Simulation summary

[DFT-LDA] Zn2NiMn in P4/mmm: lattice constant a = 2.636 Å, lattice constant c = 6.671 Å, density = 8.752 g/cm³, mean distance to the nearest neighbour = 2.477 Å, shortest distance between two atoms = 2.452 Å